Simulation summary

When a C atom (in C2F3O2; bonded to 3 F and C) of the adsorbed product of the step OH* + CF3COOH → O2CCF3* + H2O on bixbyite-phase Y2O3(111) after hydroxylation, with 3.1 OH/nm² in bridging positions (coverage 0.52 per nm²) is calculated with r2SCAN+rVV10 (remark: the product may have lower forms), the distance from C to its nearest bonded F neighbour is 1.33 Å, the largest bonded C–F distance is 1.37 Å, the d_C-C is 1.56 Å and the height above the topmost non-hydrogen atom of the adsorbate-free surface is 1.4 Å.